Relaxed structures from a DFT study of As on O's site at the perfect basal screw dislocation in ZnO (P63mc)

They can include metastable forms and reference structures, such as a clean host or a free molecule. Learned potentials proposed many of the starting structures, and made any amorphous part.

The defect in the dipole's cell (AsO287Zn288, net moment 1 μB), relaxed in r2SCAN:
576
Lattice="16.8602 -15.5683 1.6174 16.7856 15.5684 -1.618 0 0 12.941" pbc="T T T"
O 23.576 7.462 -0.691
Zn 10.492 8.054 -0.631
O 12.361 7.459 -0.458
Zn 21.722 8.107 -0.49
O 21.719 10.086 -0.471
Zn 12.355 10.685 -0.458
O 21.709 4.918 -0.399
Zn 12.364 5.487 -0.395
O 17.965 7.489 -0.392
Zn 16.095 8.105 -0.38
O 16.096 10.08 -0.377
Zn 17.963 10.706 -0.377
O 16.104 4.886 -0.307
Zn 17.968 5.514 -0.313
O 17.96 12.68 -0.294
Zn 16.089 13.296 -0.278
O 12.339 2.276 -0.189
O 17.962 2.295 -0.155
Zn 21.686 2.948 -0.226
Zn 16.094 2.914 -0.14
O 16.145 -0.298 0.114
Zn 18.011 0.327 0.091
O 21.808 -0.269 0.188
Zn 12.381 0.316 0.186
O 3.932 2.285 0.212
Zn 30.118 2.923 0.207
Zn 16.138 -2.271 0.284
O 12.386 -2.902 0.373
Zn 21.784 -2.258 0.386
O 10.538 -0.302 0.408
O 26.403 2.368 0.437
Zn 7.713 2.859 0.461
Zn 10.53 -2.266 0.576
Zn 23.595 0.486 0.577
O 7.713 4.836 0.592
Zn 26.402 5.501 0.615
O 10.527 -5.493 0.669
Zn 23.606 -4.948 0.688
O 23.598 -2.975 0.668
Zn 24.517 8.097 0.926
O 27.364 -5.541 0.987
Zn 6.794 -4.853 0.96
O 6.787 -2.874 1.007
O 24.552 4.912 1.024
Zn 9.55 5.456 1.017
O 9.549 7.433 0.987
Zn 27.35 -2.28 1.08
Zn 24.6 2.957 1.146
O 20.77 7.501 1.126
Zn 20.773 10.705 1.145
Zn 4.924 -2.272 1.224
O 13.302 4.873 1.225
Zn 20.769 5.529 1.22
O 15.161 7.48 1.238
Zn 13.291 8.094 1.16
Zn 18.901 8.113 1.226
O 13.297 10.068 1.158
O 18.904 10.088 1.239
Zn 15.16 10.696 1.245
O 29.215 -2.91 1.271
Zn 6.781 0.349 1.29
O 9.487 2.244 1.255
O 18.906 4.9 1.309
Zn 15.164 5.506 1.309
O 15.16 12.669 1.34
Zn 18.899 13.298 1.325
O 4.938 -0.298 1.438
O 27.431 -0.313 1.379
O 20.741 2.294 1.387
Zn 13.285 2.906 1.431
O 32.968 -0.3 1.516
Zn 1.189 0.325 1.507
Zn 29.275 0.324 1.505
O 15.151 2.288 1.475
Zn 18.884 2.928 1.467
O 18.937 -0.299 1.721
Zn 15.19 0.319 1.724
O 15.196 -13.274 1.76
Zn 18.935 -12.651 1.759
O 13.331 -0.305 1.806
Zn 20.783 0.344 1.768
O 29.21 2.287 1.844
Zn 4.878 2.912 1.831
O 18.944 -10.679 1.92
Zn 15.208 -10.056 1.927
O 15.195 -2.893 1.9
Zn 18.942 -2.275 1.903
O 13.34 -10.677 2.021
Zn 20.811 -10.063 2.006
O 15.2 -8.082 1.998
Zn 18.944 -7.459 2.004
O 18.945 -5.483 1.994
Zn 15.201 -4.867 1.995
O 20.81 -2.885 1.994
Zn 13.326 -2.276 1.987
Zn 9.547 0.331 2.016
O 20.806 -8.091 2.107
Zn 13.333 -7.46 2.083
O 13.335 -5.487 2.094
Zn 20.814 -4.864 2.077
O 24.64 -0.3 2.083
O 6.709 2.248 2.053
Zn 27.375 2.937 2.062
O 9.572 -2.887 2.196
Zn 24.57 -2.277 2.24
O 27.346 4.899 2.248
Zn 6.76 5.467 2.215
O 9.59 -8.089 2.268
Zn 24.558 -7.508 2.312
O 24.568 -5.531 2.3
Zn 9.587 -4.865 2.285
O 23.571 7.49 2.549
O 7.732 -5.49 2.576
Zn 26.415 -4.881 2.59
Zn 7.742 -2.248 2.631
O 10.507 4.848 2.634
Zn 23.576 5.518 2.628
Zn 10.484 8.084 2.6
O 26.401 -2.904 2.7
O 23.533 2.237 2.736
Zn 21.712 8.12 2.743
O 3.981 -2.887 2.839
O 21.717 4.899 2.833
Zn 12.359 5.496 2.841
O 12.351 7.47 2.778
O 17.964 7.493 2.844
O 21.716 10.095 2.764
Zn 12.352 10.685 2.777
Zn 30.149 -2.283 2.893
O 7.792 -0.276 2.866
Zn 10.482 2.889 2.876
O 16.1 4.888 2.928
Zn 17.962 5.52 2.923
Zn 16.094 8.107 2.857
O 16.099 10.081 2.862
Zn 17.966 10.705 2.858
O 17.963 12.679 2.942
Zn 26.371 0.317 2.98
O 12.338 2.276 3.046
Zn 21.705 2.927 2.988
Zn 16.092 13.294 2.961
O 2.129 -0.298 3.122
O 30.188 -0.315 3.117
Zn 3.992 0.334 3.063
Zn 32.044 0.321 3.144
O 17.947 2.294 3.08
Zn 16.081 2.917 3.096
O 16.121 -0.301 3.348
Zn 17.98 0.327 3.326
O 18.002 -13.278 3.376
Zn 16.138 -12.651 3.377
O 21.743 -0.298 3.386
Zn 12.38 0.315 3.418
O 3.933 2.284 3.446
O 16.143 -10.68 3.545
Zn 18.01 -10.055 3.537
O 17.995 -2.892 3.518
Zn 16.127 -2.274 3.519
Zn 30.145 2.921 3.46
O 21.752 -10.686 3.622
Zn 12.419 -10.047 3.646
O 18.004 -8.081 3.621
Zn 16.137 -7.461 3.616
O 16.137 -5.487 3.615
Zn 18.005 -4.867 3.609
O 12.387 -2.902 3.606
Zn 21.746 -2.279 3.617
O 10.536 -0.302 3.641
Zn 23.574 0.354 3.592
O 26.325 2.257 3.623
O 12.395 -8.076 3.704
Zn 21.755 -7.472 3.718
O 21.754 -5.494 3.695
Zn 12.392 -4.874 3.71
Zn 7.715 2.857 3.695
Zn 10.53 -2.266 3.808
O 7.717 4.833 3.824
O 23.608 -8.124 3.927
Zn 10.528 -7.464 3.888
O 10.528 -5.487 3.908
Zn 23.616 -4.869 3.901
O 23.601 -2.892 3.861
Zn 26.373 5.503 3.856
O 27.352 -5.507 4.209
Zn 6.794 -4.851 4.193
O 6.787 -2.872 4.242
O 24.532 4.861 4.236
Zn 9.549 5.471 4.249
O 9.544 7.449 4.217
Zn 24.516 8.117 4.167
Zn 27.354 -2.269 4.324
Zn 24.54 2.887 4.324
Zn 20.766 5.525 4.445
O 20.768 7.497 4.357
Zn 13.288 8.097 4.396
O 13.294 10.07 4.394
Zn 20.773 10.71 4.383
O 29.211 -2.91 4.507
Zn 4.924 -2.27 4.46
Zn 6.783 0.349 4.525
O 9.487 2.24 4.491
O 13.299 4.877 4.459
O 18.902 4.899 4.54
Zn 15.161 5.509 4.545
O 15.158 7.483 4.474
Zn 18.9 8.114 4.462
O 18.906 10.089 4.476
Zn 15.157 10.699 4.48
O 27.379 -0.308 4.566
O 20.742 2.298 4.602
O 15.152 12.672 4.576
Zn 18.9 13.299 4.561
O 4.94 -0.297 4.673
Zn 1.192 0.324 4.745
Zn 29.219 0.322 4.721
O 15.144 2.29 4.712
Zn 13.279 2.91 4.666
Zn 18.882 2.928 4.694
O 32.974 -0.303 4.76
O 18.912 -0.301 4.949
O 15.216 -13.278 5.003
Zn 18.937 -12.65 4.994
O 13.32 -0.307 5.042
Zn 15.176 0.321 4.96
Zn 20.761 0.345 4.969
O 15.189 -2.897 5.137
Zn 18.928 -2.275 5.138
O 29.174 2.288 5.062
Zn 4.877 2.909 5.065
O 18.945 -10.678 5.155
Zn 15.216 -10.055 5.165
Zn 20.812 -10.058 5.237
O 15.201 -8.082 5.235
Zn 18.942 -7.464 5.238
O 18.942 -5.489 5.227
Zn 15.198 -4.87 5.231
O 20.792 -2.898 5.229
Zn 13.322 -2.276 5.223
O 24.642 -0.292 5.16
Zn 27.316 2.897 5.241
O 13.35 -10.68 5.263
O 20.807 -8.086 5.334
Zn 13.334 -7.463 5.325
O 13.332 -5.49 5.332
Zn 20.812 -4.875 5.314
Zn 9.55 0.327 5.252
O 6.709 2.249 5.288
O 9.574 -2.88 5.432
Zn 6.759 5.46 5.443
O 9.581 -8.089 5.505
Zn 24.552 -7.484 5.538
O 24.558 -5.506 5.515
Zn 9.588 -4.855 5.522
Zn 24.562 -2.26 5.47
O 27.329 4.865 5.464
O 7.733 -5.476 5.814
Zn 26.406 -4.868 5.825
Zn 23.574 5.504 5.846
O 23.571 7.48 5.777
Zn 10.483 8.092 5.831
O 26.391 -2.89 5.936
Zn 7.742 -2.248 5.868
O 23.515 2.273 5.946
O 10.508 4.847 5.862
O 12.349 7.472 6.013
Zn 21.714 8.116 5.974
O 21.717 10.092 5.998
Zn 12.348 10.692 6.012
O 3.982 -2.884 6.076
Zn 30.143 -2.274 6.127
O 7.793 -0.275 6.103
Zn 10.484 2.887 6.108
O 21.708 4.906 6.064
Zn 12.358 5.498 6.077
O 17.963 7.494 6.079
Zn 16.093 8.108 6.092
O 16.098 10.082 6.097
Zn 17.964 10.706 6.093
Zn 26.341 0.306 6.184
Zn 21.682 2.937 6.216
O 16.098 4.888 6.162
Zn 17.961 5.521 6.157
O 17.96 12.681 6.176
Zn 16.089 13.296 6.194
O 30.164 -0.305 6.333
Zn 3.995 0.334 6.299
O 12.34 2.276 6.284
O 17.945 2.296 6.31
Zn 16.078 2.918 6.33
O 2.132 -0.298 6.36
Zn 32.024 0.322 6.372
O 18.007 -13.278 6.614
Zn 16.147 -12.651 6.621
O 16.106 -0.303 6.582
O 21.708 -0.302 6.584
Zn 17.961 0.329 6.555
Zn 23.539 0.368 6.633
Zn 12.384 0.315 6.661
O 3.936 2.285 6.683
Zn 30.122 2.918 6.678
O 16.146 -10.68 6.784
Zn 18.012 -10.056 6.775
Zn 18.002 -4.87 6.843
O 12.388 -2.9 6.847
O 17.988 -2.897 6.753
Zn 16.121 -2.275 6.755
Zn 21.736 -2.281 6.845
O 26.314 2.249 6.839
O 21.75 -10.689 6.853
Zn 12.399 -10.062 6.876
O 12.388 -8.087 6.939
O 18.004 -8.083 6.856
Zn 16.137 -7.462 6.853
O 16.133 -5.488 6.852
O 21.752 -5.502 6.932
Zn 12.393 -4.872 6.948
O 10.539 -0.301 6.881
Zn 7.713 2.857 6.93
Zn 21.754 -7.478 6.951
Zn 10.531 -2.266 7.049
O 23.606 -8.131 7.147
Zn 10.527 -7.46 7.121
O 10.529 -5.484 7.143
Zn 23.613 -4.866 7.13
O 23.59 -2.893 7.076
O 7.713 4.834 7.059
Zn 26.377 5.505 7.074
O 27.349 -5.5 7.437
Zn 6.794 -4.849 7.434
O 9.549 7.431 7.443
Zn 24.51 8.096 7.404
O 6.787 -2.87 7.48
Zn 24.543 2.913 7.521
O 24.535 4.885 7.459
Zn 9.551 5.456 7.48
Zn 27.342 -2.262 7.565
O 20.767 7.507 7.59
Zn 13.29 8.098 7.629
O 13.294 10.071 7.624
Zn 20.773 10.703 7.619
O 29.202 -2.902 7.741
Zn 4.924 -2.27 7.698
O 9.487 2.243 7.726
O 13.302 4.874 7.692
Zn 20.762 5.537 7.675
O 15.16 7.481 7.709
Zn 18.898 8.116 7.698
O 18.903 10.091 7.711
Zn 15.157 10.701 7.715
O 27.367 -0.296 7.788
Zn 6.784 0.35 7.762
O 20.732 2.301 7.832
O 18.9 4.902 7.774
Zn 15.164 5.507 7.783
O 15.151 12.675 7.809
Zn 18.9 13.299 7.796
O 4.94 -0.296 7.911
Zn 29.213 0.326 7.947
Zn 13.287 2.906 7.903
Zn 18.87 2.931 7.927
O 32.968 -0.3 7.985
Zn 1.188 0.324 7.977
O 15.154 2.289 7.954
O 15.198 -13.277 8.233
Zn 18.939 -12.653 8.234
O 18.882 -0.308 8.174
O 24.608 -0.28 8.196
Zn 15.193 0.32 8.212
Zn 20.717 0.345 8.163
O 13.332 -0.305 8.283
O 29.169 2.291 8.291
Zn 4.879 2.911 8.303
O 18.943 -10.681 8.393
Zn 15.207 -10.057 8.399
O 15.195 -2.895 8.381
Zn 18.926 -2.28 8.37
Zn 27.314 2.918 8.445
O 13.341 -10.682 8.493
Zn 20.811 -10.068 8.47
O 15.199 -8.083 8.472
Zn 18.941 -7.464 8.474
O 18.935 -5.49 8.463
Zn 15.2 -4.869 8.47
Zn 20.807 -4.88 8.547
O 20.786 -2.906 8.459
Zn 13.327 -2.275 8.463
Zn 9.55 0.331 8.489
O 6.71 2.25 8.525
O 20.802 -8.097 8.563
Zn 13.331 -7.466 8.556
O 13.334 -5.492 8.567
O 9.582 -8.088 8.735
O 24.568 -5.545 8.721
O 9.572 -2.886 8.669
Zn 24.539 -2.23 8.697
O 27.327 4.881 8.689
Zn 6.761 5.463 8.681
Zn 24.557 -7.518 8.758
Zn 9.585 -4.863 8.759
O 7.73 -5.49 9.049
O 23.574 7.455 9.017
Zn 26.396 -4.862 9.054
Zn 7.742 -2.247 9.104
O 23.502 2.389 9.143
O 10.508 4.849 9.1
Zn 23.585 5.466 9.098
Zn 10.489 8.066 9.054
O 26.372 -2.885 9.169
O 12.356 7.464 9.247
Zn 21.72 8.103 9.211
O 21.718 10.083 9.233
Zn 12.347 10.691 9.241
O 3.981 -2.888 9.311
O 7.794 -0.275 9.339
Zn 10.485 2.888 9.344
O 21.696 4.933 9.3
Zn 12.363 5.491 9.311
O 17.965 7.491 9.315
Zn 16.095 8.107 9.327
O 16.096 10.082 9.331
Zn 17.963 10.708 9.329
Zn 30.14 -2.273 9.361
Zn 26.354 0.355 9.377
Zn 21.646 2.974 9.448
O 16.105 4.885 9.398
Zn 17.969 5.517 9.398
O 17.959 12.682 9.411
Zn 16.088 13.297 9.428
Zn 3.991 0.335 9.534
O 12.34 2.276 9.518
O 2.129 -0.297 9.593
O 30.171 -0.301 9.554
Zn 32.032 0.325 9.601
Zn 23.429 0.474 9.57
O 17.965 2.291 9.557
Zn 16.097 2.913 9.571
O 17.998 -13.279 9.848
O 16.142 -0.298 9.829
O 21.665 -0.312 9.767
Zn 18.01 0.323 9.824
Zn 16.136 -12.651 9.85
Zn 12.383 0.315 9.895
O 3.933 2.286 9.918
Zn 30.114 2.921 9.907
O 16.143 -10.68 10.016
Zn 18.009 -10.055 10.01
O 18.006 -2.886 10.005
Zn 16.135 -2.271 9.995
O 21.751 -10.685 10.091
Zn 12.399 -10.057 10.109
O 18.006 -8.082 10.095
Zn 16.139 -7.46 10.087
O 16.14 -5.485 10.088
Zn 18.009 -4.863 10.084
O 12.387 -2.902 10.081
Zn 21.759 -2.288 10.063
O 10.539 -0.302 10.116
O 26.332 2.29 10.055
O 12.389 -8.083 10.174
Zn 21.74 -7.506 10.187
O 21.72 -5.534 10.168
Zn 12.39 -4.876 10.182
Zn 7.714 2.86 10.167
Zn 23.596 -4.969 10.331
O 23.569 -3.016 10.251
Zn 10.53 -2.267 10.282
O 7.714 4.838 10.297
Zn 26.352 5.477 10.308
O 23.608 -8.124 10.386
Zn 10.522 -7.471 10.36
O 10.527 -5.493 10.379
O 27.355 -5.527 10.649
Zn 24.51 8.098 10.633
Zn 6.793 -4.853 10.667
O 6.786 -2.874 10.714
O 24.527 4.811 10.717
Zn 9.55 5.464 10.717
O 9.549 7.445 10.682
Zn 27.331 -2.271 10.808
Zn 24.51 2.802 10.83
O 20.768 7.509 10.832
Zn 4.924 -2.271 10.932
O 13.304 4.871 10.927
Zn 20.766 5.54 10.928
O 15.161 7.48 10.943
Zn 13.29 8.095 10.864
Zn 18.9 8.118 10.933
O 13.29 10.069 10.858
O 18.904 10.092 10.945
Zn 15.154 10.699 10.949
Zn 20.775 10.7 10.852
O 29.203 -2.906 10.972
O 27.417 -0.302 11.01
Zn 6.782 0.351 10.996
O 9.487 2.243 10.96
O 18.909 4.891 11.013
Zn 15.166 5.506 11.016
O 15.152 12.673 11.044
Zn 18.9 13.297 11.031
O 4.939 -0.297 11.144
O 20.778 2.293 11.086
Zn 13.288 2.904 11.136
O 32.965 -0.299 11.219
Zn 1.186 0.323 11.213
Zn 29.255 0.337 11.176
O 15.154 2.288 11.185
Zn 18.909 2.915 11.172
O 18.986 -0.285 11.434
Zn 15.193 0.32 11.44
O 15.192 -13.275 11.467
Zn 18.934 -12.655 11.467
O 13.334 -0.305 11.516
As 24.685 -0.238 11.47
Zn 20.871 0.335 11.463
O 29.168 2.295 11.533
Zn 4.878 2.911 11.538
O 18.941 -10.683 11.628
Zn 15.207 -10.056 11.632
O 15.196 -2.893 11.612
Zn 18.96 -2.262 11.612
O 13.342 -10.68 11.725
Zn 20.808 -10.074 11.711
O 15.201 -8.082 11.705
Zn 18.945 -7.456 11.711
O 18.949 -5.481 11.701
Zn 15.201 -4.867 11.704
O 20.831 -2.877 11.713
Zn 13.327 -2.276 11.696
Zn 9.548 0.33 11.722
Zn 27.309 2.938 11.672
O 20.801 -8.104 11.811
Zn 13.334 -7.462 11.789
O 13.335 -5.489 11.8
Zn 20.821 -4.86 11.786
O 6.71 2.25 11.759
O 9.571 -2.886 11.903
Zn 24.545 -2.539 11.944
O 27.333 4.894 11.923
Zn 6.76 5.466 11.92
O 9.576 -8.108 11.97
Zn 24.552 -7.508 12.005
O 24.554 -5.522 11.984
Zn 9.584 -4.862 11.992
O 7.731 -5.491 12.283
Zn 26.436 -4.959 12.297
Zn 7.741 -2.248 12.338
O 10.507 4.85 12.335
Zn 23.59 5.476 12.322
O 26.436 -2.998 12.418
O 3.981 -2.89 12.545
Zn 30.141 -2.276 12.592
O 7.792 -0.276 12.573
O 23.529 2.33 12.563
Zn 10.483 2.889 12.579
O 2.128 -0.299 12.827
O 30.171 -0.303 12.799
Zn 3.991 0.334 12.769
Zn 32.034 0.325 12.841
Zn 26.546 0.458 12.788
O 17.997 -13.279 13.084
Zn 16.135 -12.65 13.083
Zn 18.009 -10.053 13.244
O 18.008 -2.887 13.224
O 16.142 -10.679 13.251
O 21.752 -10.686 13.33
Zn 12.405 -10.051 13.341
O 18.006 -8.079 13.328
Zn 16.138 -7.459 13.322
O 16.141 -5.485 13.322
Zn 18.009 -4.862 13.315
O 12.392 -8.078 13.407
Zn 21.746 -7.493 13.424
O 21.738 -5.517 13.404
Zn 12.39 -4.875 13.415
O 23.61 -8.121 13.63
Zn 10.523 -7.471 13.584
